First-principles data

Li2CoTiO4 (P-1) was studied in MACE-MPA-0 (machine-learned potential), where its shear modulus (VRH average) equals 66.36 GPa, its Young's modulus (Voigt–Reuss–Hill average) equals 169.3 GPa, its highest Γ-point phonon frequency of the simulation cell equals 625.7 cm⁻¹ and its energy difference ΔE with respect to the C2/m ordered configuration equals -1.421 meV per atom.